DFT results

bare (001) surface of monoclinic WO3, reaction HfCl4 → HfCl3* + Cl* (dissociative adsorption), 1.08 nm² cell; r2SCAN+rVV10 (remark: not checked against measurements); adsorption energy before reaction (negative if bound) -1.56 eV; overall reaction energy, from the separated reactants to the product -1.23 eV